TiSeS (space group P-4m2), 2 + 2 superlattice by GGA-PBEsol -> average DOS within approximately ±0.4 eV of the Fermi level 0.299 states/eV per atom
BaScN3 (space group #221) by r²SCAN+SOC -> formation energy -0.04 eV atom⁻¹
HfPtCo2Ni2 (space group Imm2), 1 + 1 superlattice by PBEsol+DMFT -> maximum long-time d-shell magnetic moment in the paramagnetic phase 0.801 μB, highest instantaneous on-site magnetic moment of the d electrons 1.573 μB, quasiparticle mass renormalisation 2.097
CaFeRuNi3 (space group #191), m/n superlattice, m = 2, n = 2 by PBEsol+DMFT -> maximum long-time d-shell magnetic moment in the paramagnetic phase 2.456 μB, highest instantaneous on-site magnetic moment of the d electrons 2.664 μB